SCAN predicts that GeO8Si3 (C2) has an electron band mass of 0.58 m_e.
r2SCAN gives Sr3VO4 (Pm-3m) an electron band mass of 1.60 m_e.
PBE+SOC gives a free-standing 2D crystal of indium monosulfide (+1.5% in-plane uniaxial strain perpendicular to the shortest lattice vector, other dimensions fixed) an electron band mass of 0.24 m_e.
PBE predicts that Al2FeLuO6 (R32) (remark: not the ground state) has an electron band mass of 1.64 m_e.